Compound; Space group; Case; Theory; Remark; Result
gaseous HfCp2(OMe)2; -; name: bis(cyclopentadienyl)dimethoxohafnium; PBE0-D3(BJ)//ωB97X-D3(BJ); "not checked against measurements; more diffuse functions might bind the anion more; the ion is at best metastable"; "adiabatic electron affinity Eea -0.33 eV; negative-ion vertical detachment energy 0.21 eV"
Si(111) with one H bonded to every outermost Si atom; -; etch step (*Si)SiHF2 + HF(g) → *SiH + SiHF3(g) (HF breaking the last Si-Si back bond), cell area 1.15 nm²; transition-state theory on ωB97M-V//r2SCAN+rVV10; r2SCAN+rVV10 missed its lab check on barriers; "lg(r/s⁻¹) per free surface site at 25 °C, starting from the gas at a pressure of 1 Torr -18.3; lg(r/s⁻¹) per free surface site at 250 °C, starting from the gas at a pressure of 1 Torr -9.4; lg(r/s⁻¹) per free surface site at 600 °C, starting from the gas at a pressure of 1 Torr -4.6; log10 of the rate coefficient in s⁻¹ for crossing the activation barrier from the adsorbed state, 25 °C -13.0; log10 of the rate coefficient in s⁻¹ for crossing the activation barrier from the adsorbed state, 250 °C -2.6"
single Re atom on free-standing ML 1H-MoS2 with one empty S column; -; -; rev-vdW-DF2 on r2SCAN+rVV10 geometries; "not checked against measurements; leaving the opening costs more"; through-sheet diffusion barrier from where the atom lands 2.22 eV
single Bi atom on free-standing monolayer 1H-MoS2 with a single Mo vacancy; -; where the adatom comes to rest; r2SCAN+rVV10; this method missed its lab check; absolute out-of-plane displacement from the sheet mid-plane 2.75 Å
orthorhombic titanium monosilicide; Pnma; boron at an interstitial site (B_i); r2SCAN + defect scattering theory; "not checked against measurements; only the initial slope, as a whole at.% may add far less"; "Tr(Δρ0)/(3c) (c → 0) 28.6 μΩ cm per at.%; dilute-limit defect resistivity per at.% for current along a 30.1 μΩ cm per at.%; Δρ0,b/c in the dilute limit 32.7 μΩ cm per at.%; c-axis residual resistivity per atomic percent in the dilute limit 23.0 μΩ cm per at.%"
diffusion of the Co vacancy along the coincidence interface of B20 CoSi(001) with Ta-terminated WC-type TaN(0001); -; lattices matched 8:21 by surface cells, in-plane rotation 0°, TaN lattice strained to fit by -0.5% and -1.5%; r²SCAN; "this method missed its lab check; an idealized interface; the host has moments that may be an artifact; not relaxed in its magnetic state; the interface was relaxed in a higher electronic state"; "migration energy along [100] 2.79 eV; migration energy along [010] 2.94 eV"
the aqueous cleavage of the Si-O bond of Si(OSiH3)2(SiH3)-OSiH3 (a cluster model of silicon's native oxide) by HF; -; 3 further explicit waters, etchant at 1 mol/L, associative path; ωB97M-V/SMD//B3LYP-D4; this method missed its lab check; "Gibbs free energy of the reactant complex relative to the separated reactants at 25 °C 38.3 kJ/mol; relative Gibbs free energy of TS1 (Si-F bond forming and 2 H transfers, 25 °C, separated reactants set to zero) 57.9 kJ/mol; Gibbs free energy of the intermediate (adduct) relative to the separated reactants at 25 °C 53.8 kJ/mol; Gibbs free energy of TS2 (Si–O bond cleavage with H transfer) relative to the separated reactants at 25 °C 56.3 kJ/mol; Gibbs free energy change from the separated reactants to the product complex at 25 °C 28.8 kJ/mol"
the gas-phase dissociative electron attachment e⁻ + SeO2Br → SeO2⁻ + Br; -; -; PBE0-D3(BJ)//ωB97X-D3(BJ); not checked against measurements; 0 K thermochemical threshold energy -1.55 eV
the reaction HCO* → CH* + O* on Rh(211); -; -; optB88-vdW//rev-vdW-DF2; the same calculation in rev-vdW-DF2 missed its lab check; forward activation barrier from the adsorbed reactant 0.68 eV
isolated neutral Be–F diatomic system; -; interaction energy as a fraction of the bare internuclear repulsion, lowest state identified; scalar-relativistic r2SCAN; not checked against measurements; "screening function at r = 0.05 Å 0.728; screening function at r = 0.07 Å 0.654; screening function at r = 0.1 Å 0.565; screening function at r = 0.125 Å 0.501; screening function at r = 0.15 Å 0.443; screening function at r = 0.2 Å 0.347"
gas-phase protolysis Ru(C2H5)Cp(CO)2 + H2O2 → Ru(OOH)Cp(CO)2 + C2H6; -; -; PBE0-D3(BJ)//ωB97X-D3(BJ); the same calculation in ωB97M-V missed its lab check on transition metals' reaction enthalpies; enthalpy of reaction at 298 K -12.7 kJ/mol
beta-silicon carbide; -; nitrogen on the carbon site neighboring the carbon vacancy (NC–VC), 3C polytype, charge 0, spin 1/2, about Cs symmetry, nucleus: C with 4 Si at 1.87 to 1.90 Å, 1.87 Å from the atom with the most spin, mean of 2 alike; HSE06; -; "principal ¹³C hyperfine coupling constant of smallest magnitude 21.6 MHz; intermediate-magnitude principal value of the ¹³C hyperfine tensor 21.9 MHz; ¹³C hyperfine tensor eigenvalue with the largest absolute value 38.5 MHz; core-polarization contribution to the ¹³C isotropic hyperfine coupling constant -5.48 MHz"
gas-phase reaction W(nPr)F5 → WF5 + nPr; -; -; a collision-limit estimate on r2SCAN-D4//PBE0-D3(BJ); not checked against measurements; "upper limit of log10 k∞ (k∞ in s⁻¹) at 200 °C -1.8; upper limit of log10 k∞ (k∞ in s⁻¹) at 300 °C 2.1; upper limit of log10 k∞ (k∞ in s⁻¹) at 400 °C 4.9"
aqueous cleavage of the Si-O bond of SiF3-OAs(OH)2 (a cluster model of arsenic-doped oxide) by water (helped by H3PO4); -; 1 M etchant, 3 more waters treated explicitly, associative channel; LC-ωPBE-D3(BJ)/SMD//B3LYP-D4; this method missed its lab check; "Gibbs free energy of the reactant complex relative to the separated reactants at 25 °C 20.9 kJ/mol; relative Gibbs energy of TS1 (Si-O formation, 25 °C, separated reactants taken as zero) 26.1 kJ/mol; relative Gibbs energy of intermediate 1 (adduct, 25 °C, separated reactants = 0) 12.5 kJ/mol; relative free energy of the second transition structure (H transfer) at 25 °C, with the sum of the isolated reactants set to zero 29.7 kJ/mol; Gibbs free energy of the second intermediate (adduct) relative to the separated reactants at 25 °C 5.4 kJ/mol; ΔG(TS3, H transfer) vs. separated reactants at 25 °C 27.7 kJ/mol"
amorphous In-Zn mixed oxide with a molar In-to-Zn ratio of 1:2; -; "In atom (neighbours O at 2.13, 2.13, 2.14, 2.27 and 2.29 Å; nearest metal In at 2.98 Å; 2.21 Å from the defect) at an O vacancy (charge +1; the missing O was bonded to 2 In and 2 Zn; nearest metals In at 2.0 Å, Zn at 2.1 Å, In at 2.2 Å, Zn at 2.9 Å and Zn at 3.5 Å)"; HSE06 on r2SCAN geometries; "not checked against measurements; a learned potential made the glass; it may ionize in a larger cell; this method's Ga and In couplings were 30 to 70% too small in two measured radicals; the isotropic part lacks core polarization; this form is never the stable one in HSE06"; "Fermi contact term for ¹¹⁵In 1027 MHz; smallest-magnitude principal value of the ¹¹⁵In hyperfine tensor 996 MHz; ¹¹⁵In hyperfine coupling tensor principal component (intermediate in magnitude) 997 MHz; principal ¹¹⁵In hyperfine coupling constant of greatest magnitude 1089 MHz"
polar orthorhombic (Pca21) ZrO2 with Ba on 3.12% of the cation sites and Ta on 6.25% of the cation sites; -; stress-free, one quasi-random Zr29Ta2BaO64 cell; r2SCAN+rVV10; not checked against measurements; "Hill-averaged bulk modulus 196 GPa; isotropic aggregate shear modulus, (GV + GR)/2 102 GPa"
aqueous cleavage of the Al-O bond of Al(OH)2(H2O)-OSi(OH)3 (a cluster model of a silicate of Al) by two HF; -; route starting with metal binding of the new group, in 1 M pre-associated etchant with 3 extra explicit solvent waters; r2SCAN-D4/SMD//B3LYP-D4; "this method missed its lab check; the metal has fewer neighbors than in many solids, so may react far more easily than its film; the metal may hold too few waters; ωB97M-V's barriers on metals are below measured ones; forms with a further bridge, which can be much lower, were left out"; "ΔG‡(25 °C, largest rise from reactants or any earlier minimum) 36.7 kJ/mol; log10 k (Eyring, per bond, k in s⁻¹, 25 °C, 1 M preassociated etchant) 6.4"
aqueous cleavage of the Si-Si bond of SiH(NH2)2-SiH3 (a cluster model of silicon-rich nitride) by OH⁻; -; 1 M etchant, 3 more waters treated explicitly, associative channel; ωB97M-V/C-PCM//B3LYP-D4; this method missed its lab check; Gibbs free energy change from the separated reactants to the product complex at 25 °C -101.8 kJ/mol
O–Cl bond in gas-phase ClO; -; -; B2GP-PLYP-D3(BJ)//ωB97X-D3(BJ); not checked against measurements; bond dissociation energy at 0 K 2.52 eV
tetragonal (P42/nmc) Hf0.5Zr0.5O2 with Ce on 6.25% of the cation sites; -; clamped to the polar phase's (111) plane at +2% biaxial strain, in its own lowest orientation, one quasi-random Hf15Zr15Ce2O64 cell; r2SCAN+rVV10; the tetragonal cell is distorted, and is tetragonal only on average; "mean BEC of Ce 5.42 e; mean BEC of Hf 5.26 e; mean BEC of Zr 5.35 e; mean BEC of O -2.66 e"
gas-phase ion-pair formation e⁻ + TiF(NMe2) → TiF⁺ + NMe2⁻ + e⁻; -; -; ωB97M-V//ωB97X-D3(BJ); "not checked against measurements; unsure, as CCSD(T) disagrees"; 0 K thermochemical threshold energy 9.80 eV
zinc-blende GaAs; F-43m; Ag on Ga's site, charge -2, no free-carrier scattering, 1e20 defects/cm³; r2SCAN + T-matrix and Boltzmann transport; "this method missed its lab check on dopants that give free carriers; the defect's scattering is probably a little low"; "average rate of phonon scattering by defects at 0.5 THz 0.035 ns⁻¹; average rate of phonon scattering by defects at 1 THz 1.1 ns⁻¹; average rate of phonon scattering by defects at 1.5 THz 100 ns⁻¹; average rate of phonon scattering by defects at 2 THz 62 ns⁻¹; average rate of phonon scattering by defects at 3 THz 60 ns⁻¹; average rate of phonon scattering by defects at 4 THz 5.3 ns⁻¹"
bare ruthenium(0001); -; "reaction Hf(NEtMe)4 → C12H31HfN4* + H* (by C-H scission; Hf(NEtMe)4 = tetrakis(ethylmethylamido)hafnium) at a full inhibitor layer of acetic acid (bound by AcOH → C2H3O2* + ½ H2; 7.6 per nm²), supercell area of 1.57 nm²"; r2SCAN+rVV10; "not checked against measurements; from a constrained structure, not a true saddle; the inhibitors move aside, over an unknown barrier"; "ΔETS (vs. separated reactants) 2.96 eV; surface reaction barrier starting from the adsorbed state 3.67 eV; change in transition-state energy due to the inhibitor (inhibited − uninhibited, most favorable site on each) 6.41 eV"
SiHMe3 adsorbed on TiN(111), with a full layer of NH in the places of the next N; -; coverage 1.08 per nm², intact; r2SCAN+rVV10; an idealized termination; closest nonbonded H···H contact between adsorbate and surface 2.11 Å
cubic titanium carbide; Fm-3m; V_C–H complex; RPBE on rescaled r2SCAN geometries; not checked against measurements; "base-10 logarithm of the number of vacancies per host atom needed to bind half of the hydrogen atoms at 100 °C -25.8; base-10 logarithm of the number of vacancies per host atom needed to bind half of the hydrogen atoms at 400 °C -14.2; base-10 logarithm of the number of vacancies per host atom needed to bind half of the hydrogen atoms at 800 °C -8.9"
B-substituted Si3Ge (P-4m2, 6.25% of Ge atoms replaced, dopant density 7.5×10²⁰ cm⁻³); -; chemically ordered alloy, periodic neutral impurities, r2SCAN lattice of the undoped host, spin-orbit coupling neglected; HSE06 on r2SCAN geometries; this method missed its lab check; calculated bandgap shift upon doping, measured between the host-like band edges -0.028 eV
the reaction Al(CH3)Cl2* → Al(CH3)Cl* + Cl* on Al-terminated θ-CuAl2(001); -; -; harmonic transition-state theory on RPBE//rev-vdW-DF2; -; "log10 of the forward rate constant in s⁻¹ at 200 °C 10.1; log10 of the forward rate constant in s⁻¹ at 300 °C 10.6; log10 of the forward rate constant in s⁻¹ at 400 °C 11.0; base-10 logarithm of the per-site reverse rate constant in s⁻¹ at 300 °C and unit coverages 10.4; log10 of the fraction of gas-phase collisions with the surface that lead to reaction at 300 °C 0.0"
single F-for-O substitution in an amorphous oxide with cation composition In:Ga:Zn = 3:1:2; -; -; HSE06 (relaxed in HSE06); "a learned potential made the glass; not checked against measurements; some sites trap no further electrons; some of its traps are shallow in r2SCAN, and may ionise in a larger cell"; standard deviation of the (+1/-1) charge transition level over sites 0.32 eV
amorphous In-Ga mixed oxide with a molar In-to-Ga ratio of 3:1; -; "O atom (bonded to 2 In and 1 Ga; to 3 In and 1 Ga without the defect; 2.32 Å from the defect) at an O vacancy (charge +2; the missing O was bonded to 1 In and 2 Ga; nearest metals Ga at 2.0 Å, Ga at 2.1 Å, In at 2.2 Å, Ga at 3.2 Å and In at 3.2 Å)"; HSE06 on r2SCAN geometries; "such values missed their lab check; a learned potential made the glass; the sign means little, as η is near 1"; nuclear quadrupole coupling constant C_Q of ¹⁷O 4.40 MHz
gas-phase reaction Al(OMe)3 + H2S → Al(OMe)2(SH) + MeOH; -; -; ωB97M(2)//PBE0-D3(BJ); "not checked against measurements; the saddle lies below the separated products; the reactants first form a complex; the barrier from the reactants' complex may be much higher"; ΔH‡ (298 K), one step, relative to separated reactants -15.9 kJ/mol
the gas-phase reaction [RhCl(CO)2]2 → 2 RhCl(CO)2; -; -; a collision-limit estimate on CCSD(T)//PBE0-D3(BJ); not checked against measurements; "upper limit of log10 k∞ (k∞ in s⁻¹) at 200 °C -7.6; upper limit of log10 k∞ (k∞ in s⁻¹) at 300 °C -2.7; upper limit of log10 k∞ (k∞ in s⁻¹) at 400 °C 0.7"
amorphous Si3N4 with 4.3 NH2 and 4.3 NH per nm²; -; CF3C2H4SH adsorbed, 1.16 nm² cell, gas at 10 Pa; transition-state theory on HSE06-D3(BJ)//r2SCAN+rVV10; "not checked against measurements; one patch of a glass that a learned potential made; the slab has a lower form"; log10 of the equilibrium fractional coverage of the molecular (non-dissociated) precursor state at 250 °C, ignoring its reactions -5.9